Calculated properties

- tetragonal Ru$_{2}$Ge$_{3}$, holes in the valence band: HSE06 + spin-orbit coupling thermopower at 900 K for a doping level of 1e+18 cm⁻³ 372 μV/K, thermopower at 900 K for a doping level of 1e+19 cm⁻³ 281 μV/K, thermopower at 900 K for a doping level of 1e+20 cm⁻³ 115 μV/K
- tetragonal Na$_{3}$AuO$_{2}$ in P4$_{2}$/mnm, conduction-band electrons: HSE06 + spin-orbit coupling thermopower at 900 K for a doping level of 1e+18 cm⁻³ -712 μV/K, thermopower at 900 K for a doping level of 1e+19 cm⁻³ -514 μV/K, thermopower at 900 K for a doping level of 1e+20 cm⁻³ -320 μV/K, thermopower at 900 K for a doping level of 1e+21 cm⁻³ -146 μV/K
- Sc2S3 in C2/c, holes: HSE06 + spin-orbit coupling thermopower at 900 K for a doping level of 1e+18 cm⁻³ 686 μV/K, thermopower at 900 K for a doping level of 1e+19 cm⁻³ 489 μV/K, thermopower at 900 K for a doping level of 1e+20 cm⁻³ 303 μV/K, thermopower at 900 K for a doping level of 1e+21 cm⁻³ 158 μV/K
- C15 Laves phase BaPd$_{2}$, conduction-band electrons: HSE06 + spin-orbit coupling thermopower at 900 K for a doping level of 1e+18 cm⁻³ -43 μV/K, thermopower at 900 K for a doping level of 1e+19 cm⁻³ -43 μV/K, thermopower at 900 K for a doping level of 1e+20 cm⁻³ -47 μV/K, thermopower at 900 K for a doping level of 1e+21 cm⁻³ -64 μV/K
- monoclinic AgPt$_{2}$S$_{4}$ in P2/m, conduction-band electrons: r2SCAN + spin-orbit coupling (remark: The undoped crystal's own electrons and holes change the coefficient by 10 μV/K or more up to 10¹⁸ per cm³ at 600 K and up to 10¹⁹ at 900 K, and the second set's often at heavier doping and lower temperature too. Those values hang on the gap, and on giving electrons and holes the same relaxation time. r2SCAN usually makes a gap too narrow. HSE06 gives these bands a gap of 1.12 eV) thermopower at 900 K for a doping level of 1e+18 cm⁻³ -210 μV/K, thermopower at 900 K for a doping level of 1e+19 cm⁻³ -330 μV/K, thermopower at 900 K for a doping level of 1e+20 cm⁻³ -242 μV/K, thermopower at 900 K for a doping level of 1e+21 cm⁻³ -103 μV/K
- monoclinic CdZn$_{2}$O$_{3}$ in Cc, holes in the valence band: HSE06 + spin-orbit coupling thermopower at 900 K for a doping level of 1e+18 cm⁻³ 806 μV/K, thermopower at 900 K for a doping level of 1e+19 cm⁻³ 608 μV/K, thermopower at 900 K for a doping level of 1e+20 cm⁻³ 410 μV/K, thermopower at 900 K for a doping level of 1e+21 cm⁻³ 217 μV/K
- tetragonal SmIrSi$_{3}$ in I4mm, holes in the valence band: HSE06 thermopower at 900 K for a doping level of 1e+18 cm⁻³ 7 μV/K, thermopower at 900 K for a doping level of 1e+19 cm⁻³ 7 μV/K, thermopower at 900 K for a doping level of 1e+20 cm⁻³ 8 μV/K, thermopower at 900 K for a doping level of 1e+21 cm⁻³ 7 μV/K
- orthorhombic Sr$_{3}$ZnO$_{4}$ in Cmmm, holes in the valence band: r2SCAN + spin-orbit coupling thermopower at 900 K for a doping level of 1e+18 cm⁻³ 849 μV/K, thermopower at 900 K for a doping level of 1e+19 cm⁻³ 651 μV/K, thermopower at 900 K for a doping level of 1e+20 cm⁻³ 453 μV/K, thermopower at 900 K for a doping level of 1e+21 cm⁻³ 260 μV/K
- tetragonal Ag$_{2}$CuPS$_{4}$ in I-4, conduction-band electrons: HSE06 + spin-orbit coupling thermopower at 900 K for a doping level of 1e+18 cm⁻³ -482 μV/K, thermopower at 900 K for a doping level of 1e+19 cm⁻³ -291 μV/K, thermopower at 900 K for a doping level of 1e+20 cm⁻³ -150 μV/K, thermopower at 900 K for a doping level of 1e+21 cm⁻³ -110 μV/K
- 2H-PbI2 in P-3m1, electrons: r2SCAN + spin-orbit coupling thermopower at 900 K for a doping level of 1e+18 cm⁻³ -579 μV/K, thermopower at 900 K for a doping level of 1e+19 cm⁻³ -383 μV/K, thermopower at 900 K for a doping level of 1e+20 cm⁻³ -198 μV/K, thermopower at 900 K for a doping level of 1e+21 cm⁻³ -60 μV/K
- orthorhombic MgP$_{2}$ in Cmce, holes in the valence band: r2SCAN + spin-orbit coupling (remark: The undoped crystal's own electrons and holes change the coefficient by 10 μV/K or more up to 10¹⁸ per cm³ at 900 K, and the second set's often at heavier doping and lower temperature too. Those values hang on the gap, and on giving electrons and holes the same relaxation time. r2SCAN usually makes a gap too narrow. HSE06 gives these bands a gap of 1.31 eV) thermopower at 900 K for a doping level of 1e+18 cm⁻³ 610 μV/K, thermopower at 900 K for a doping level of 1e+19 cm⁻³ 445 μV/K, thermopower at 900 K for a doping level of 1e+20 cm⁻³ 256 μV/K, thermopower at 900 K for a doping level of 1e+21 cm⁻³ 122 μV/K
- chalcopyrite CuGaSe$_{2}$, conduction-band electrons: r2SCAN + spin-orbit coupling (remark: The undoped crystal's own electrons and holes change the coefficient by 10 μV/K or more up to 10¹⁸ per cm³ at 900 K, and the second set's often at heavier doping and lower temperature too. Those values hang on the gap, and on giving electrons and holes the same relaxation time. r2SCAN usually makes a gap too narrow. HSE06 gives these bands a gap of 1.30 eV) thermopower at 900 K for a doping level of 1e+18 cm⁻³ -263 μV/K, thermopower at 900 K for a doping level of 1e+19 cm⁻³ -163 μV/K, thermopower at 900 K for a doping level of 1e+20 cm⁻³ -70 μV/K